Computed values

orthorhombic NiAl (001) [Pmmn], 20.4 Å film by PET-OMat-S (machine-learned potential) => surface energy 1.2 J/m²
pyrite-type MgTe2 [Pa-3] by DFT-PBE => computed widest gap near the Fermi level 1.120 eV, computed gap between filled and empty levels 1.120 eV